First-principles data

Compound & Symmetry & System & Theory & Remark & Result \\
\hline
CdGePAs & I2₁2₁2₁, No. 24 & - & PET-OMat-S+D3(BJ) (machine-learned potential) & - & V/N 23.7 Å^3/atom \\
Ta₂Ti₂MoP₅ & P6̄m2, No. 187 & - & SCAN & - & average DOS within approximately ±0.2 eV of the Fermi level 0.424 states/eV per atom; spin polarisation in the vicinity of the Fermi level -42.20 %; maximum local spin moment 0.409 μB \\
MgSe2 & Pnnm & - & PET-OMAD-S (machine-learned potential) & - & bulk modulus B0 51 GPa \\
Fr₂ZnCdI₆ & P3̄m1, No. 164 & - & r2SCAN & - & effective mass of electrons 0.71 mₑ \\
Ag₂CdGeSeTe₃ & Cm, No. 8 & under uniaxial strain of -1% in the [100] direction & Hartree-Fock & - & strain energy 0.483 meV/atom; longitudinal stress in uniaxial tension (+) or compression (−) -0.464 GPa \\
Pb₂Cd₂S₃Te & Cm, No. 8 & +1.6% [010] uniaxial strain, lateral dimensions fixed & PET-MAD-S 1.6 (machine-learned potential) & without LO-TO splitting & highest-frequency Γ mode without LO–TO splitting 232 1/cm \\
LaBiO₄ & C2/c, No. 15 & - & r2SCAN & doubtful & harmonic mean of the directional hole effective masses 2.344 mₑ \\
HfIr2Ga & I4/mmm & -0.8% biaxial strain in the (001) plane & r2SCAN & - & V/N 15.5 Å^3/atom \\
GeTiO3 & P21/m & - & rVV10 & - & formation energy from the elements -2.42 eV atom⁻¹ \\
Hf2AlSi2 & Immm & - & PBEsol & - & bulk modulus B0 147 GPa \\
W₂Ge₃ & I4/mmm, No. 139 & - & LDA & - & formation energy from the elements 0.13 eV atom⁻¹ \\
TaAgCo4 & F-43m & on the lattice of TaRhCo4 & PBEsol & - & magnetization M 0.47 μ_B/atom \\
Al₃SeS & P2/m, No. 10 & - & PBEsol & without LO-TO splitting & highest-frequency Γ mode without LO–TO splitting 388 1/cm \\
ScRhAu₂ & P4/mmm, No. 123 & under uniaxial strain of -1.5% in the [110] direction & mBEEF & - & average DOS within approximately ±0.2 eV of the Fermi level 0.122 states/eV per atom; strain energy 1.809 meV/atom; longitudinal stress in uniaxial tension (+) or compression (−) -2.687 GPa \\
rutile MoO₂ & - & - & mBEEF & - & theoretical bandgap energy 0.00 eV \\
Ti₂Pt & I4/mmm, No. 139 & - & LDA & - & average DOS within approximately ±0.2 eV of the Fermi level 0.617 states/eV per atom; mean Fermi velocity ⟨vF⟩ 4.550 10⁵ m/s; Voigt–Reuss–Hill shear modulus 78.94 GPa; Hill-averaged Young's modulus 207.9 GPa; single-crystal elastic constant C11 266.8 GPa; single-crystal elastic constant C12 166.7 GPa \\
LaAuSe₂ & C2/m, No. 12 & biaxially strained by -3% in the (001) plane & r2SCAN+D3(BJ) & doubtful & one-third of the trace of the high-frequency dielectric tensor 7.687; static refractive index n(0) averaged over directions 2.773 \\
YTiRu2 & P4/mmm & - & PET-OMat-S (machine-learned potential) & - & single-crystal elastic constant C44 44.08 GPa; νH 0.329; longitudinal wave velocity of the polycrystalline aggregate 5.156 km/s; polycrystalline transverse sound velocity 2.604 km/s; elastic Debye temperature θD 337.7 K \\
SrCd₂O₃ & Immm, No. 71 & - & TASK & - & harmonic mean of the directional hole effective masses 1.118 mₑ \\
ScInAl₂N₄ & P4̄m2, No. 115 & - & PBEsol & - & harmonic mean of the directional hole effective masses 0.995 mₑ; Voigt–Reuss–Hill shear modulus 67.58 GPa; Hill-averaged Young's modulus 178.8 GPa; single-crystal elastic constant C11 298.7 GPa; single-crystal elastic constant C12 64.52 GPa \\
Ni3RhSi8 & Pm-3m & - & PBEsol & - & polycrystalline transverse sound velocity 3.510 km/s; elastic Debye temperature θD 493.0 K \\
LaTaNbCu₂ & I4̄m2, No. 119 & - & SCAN & doubtful: it includes the strain energy of another functional's geometry & formation energy from the elements 0.17 eV atom⁻¹ \\
Ni₅Al & Cmmm, No. 65 & - & MACE-MPA-0 (machine-learned potential) & without LO-TO splitting & highest-frequency Γ mode without LO–TO splitting 299 1/cm \\
ordered TaMo₀.₅W₁.₅ & Cmmm, No. 65 & - & HSE06 & - & V/N 16.3 Å^3/atom \\